- CaPtSb (Pnma, #62): BEEF-vdW density of states within about 0.4 eV of the Fermi level 0.419 states/eV per atom
- RuNi4Ga5 (P4/mmm, #123), (110) facet, 8.3 Å thick layer: PBEsol theoretical band gap 0.00 eV
- LiTl2TiCl6 (P-3m1), (10-10) surface, 17.8 Å film: LDA (remark: doubtful: it includes the strain energy of another functional's geometry) surface energy 0.11 J/m²
- ordered W2SnTe0.5S3.5Se2 (P1, #1): r2SCAN+rVV10 (remark: doubtful: it includes the strain energy of another functional's geometry) energy of mixing from W2SnS4Se2 and W2SnTe4Se2 in the Cm structure 13.59 meV/atom
- ordered Rb0.5Na0.5Mg0.25Cd0.75Bi (Fmm2, #42): LDA (remark: doubtful: it includes the strain energy of another functional's geometry) energy of mixing from RbNaMg2Bi2 and RbNaCd2Bi2 in the P4mm structure -4.134 meV/atom
- RbLiCdS2 (C2/m, #12), (010) facet, 8.4 Å thick layer: PBEsol ionization potential 4.64 eV
- KPtF6, (11-20) film, about 7 Å thick, with N for the outermost F: PBEsol work function 6.91 eV
- Hf2Pt3S7Se3 (Cm, #8), 2D slab, N = 2 layers: r2SCAN+rVV10 hole mass (harmonic mean over directions) 0.256 m_e
- Ba2CuGeSi2 (Fmmm, #69), point defect Vac_Si^{0}, supercell size: 24 atoms: PBEsol density of states within about 0.4 eV of the Fermi level 0.477 states/eV per atom
- Sc8Hf2Zr (P-1, #2), point defect Nb_Sc (next to 2 Hf, 9 Sc and 1 Zr), 1 of 24 replaced: PBEsol substitution energy 0.42 eV
- NbAs2 (C2/m), Cr substituting for Nb, 16.7% Cr: r2SCAN+SOC (remark: doubtful) net spin moment of the cell 1.08 μB
- Hg3S2Se (Cc): PBEsol lowest optical phonon at the zone centre (negative if imaginary) 22.89 cm⁻¹
- gallium(II) sulfide (GaS) (C2/m, #12), 2D slab, N = 3 layers: rVV10 cleavage energy 0.36 J/m²
- Sr2ZnHg2Al (P-6m2): PET-MAD-S 1.6 (machine-learned potential) elastic constant C44 21.96 GPa, highest zone-centre vibration of the computed cell 217.7 cm⁻¹, Poisson's ratio (Hill average) 0.284, longitudinal speed of sound in a polycrystal 3.035 km/s, transverse speed of sound in a polycrystal 1.667 km/s, elastic Debye temperature 184.3 K
- AgSCO3F3 (R-3, #148), 2D slab, N = 2 layers: PBEsol+D3(BJ) electron affinity 3.49 eV
- Ag5Cu2Al7 (P-6m2, #187): HISS (remark: doubtful: differences from other cells or methods may come from unequal k-meshes, smearings or other settings) density of states within about 0.4 eV of the Fermi level 0.222 states/eV per atom
- SrMg5In6, (010) slab, film thickness ca. 7 Å, Miller indices {110} referred to the underlying tetragonal lattice: HSE06 density of states within about 0.2 eV of the Fermi level 0.462 states/eV per atom
- WMoIrAg, (001) slab, thickness t ≈ 10 Å (ordered-cell indices), Ta substitution at the outermost Mo sites: rev-vdW-DF2 work function 4.19 eV
- manganese ditelluride (MnTe2) (Cmcm, #63), point defect Vac_Te^{0}, 24-atom host supercell, Te-rich regime: r2SCAN+rVV10 defect formation energy 0.55 eV
- Y3Zn2Ga4 (C2/m, #12), point defect In_Ga (next to 2 Ga and 1 Zn), 1 of 12 replaced: r2SCAN+rVV10 substitution energy 0.50 eV
- Ga4Al3Sb7 (R3, #146), point defect Vac_Ga^{0} (site 1 of 2), supercell size: 28 atoms, reference: pure elements: SevenNet-l3i5 (machine-learned potential) defect formation energy 1.16 eV
- Pb2CoWO6 (C2/m), Ga substituting for Co, 1 in 4: r2SCAN+rVV10 (remark: not the ground state) net spin moment of the cell 8 μB
- LaNi4Ga6 (P-6m2, #187): r2SCAN bulk modulus 125 GPa
- K2RuBr6 (Fm-3m), Se substituting for Br, 1 in 24: HSE06 (remark: doubtful) net spin moment of the cell 5 μB, largest spin moment on one atom 1.637 μB
- HfZrSi2 (P4/mmm), (110) surface, 13.3 Å film: LDA (VWN) (remark: doubtful: it includes the strain energy of another functional's geometry) surface energy 1.35 J/m²
- OsTlO3 (R-3, #148), (11-20) facet, 8.2 Å thick layer: PBEsol mean distance to the nearest neighbour 2.000 Å, distance between the film's outermost nuclei 8.815 Å, shortest distance between two atoms 1.699 Å
- Mo3Si4 (I4/mmm, #139): rMS-RPBEl density of states within about 0.4 eV of the Fermi level 0.251 states/eV per atom
- Sr2Zn3Al4Si (P-4m2, #115): HSE06 density of states within about 0.4 eV of the Fermi level 0.275 states/eV per atom
- Ti2PdGe2 (P4/mbm, #127): HSE06 density of states within about 0.4 eV of the Fermi level 0.429 states/eV per atom
- In9SnBi2 (P4/mmm, #123), point defect Vac_In^{0} (site 4 of 4), supercell size: 24 atoms: PBEsol density of states within about 0.4 eV of the Fermi level 0.517 states/eV per atom
- ordered Cd0.25Hg0.75S0.5Se0.5 (Amm2, #38): r2SCAN density 7.014 g/cm³, mean distance to the nearest neighbour 2.595 Å, lattice constant a 4.283 Å, lattice constant b 8.552 Å, lattice constant c 12.11 Å, mean distance from Se to its 4 nearest neighbours 2.663 Å
- Ir3Si (I4/mcm, #140), point defect Hf_Ir (13-fold site), 1 of 24 replaced: TASK density of states within about 0.4 eV of the Fermi level 0.501 states/eV per atom